Simulation summary

r²SCAN predicts that interstitial H next to interstitial N in monoclinic HfO2 [P21/c] (net spin 1 μB at charge +1 and 0 μB at charge 0, in a metastable form at charge +1) (remark: one charge is never the lowest (negative U); from an extrapolated curve; such barriers missed their lab check, and real ones can be far lower) has a Marcus activation energy for electron capture by the defect in charge state +1 of 1.25 eV.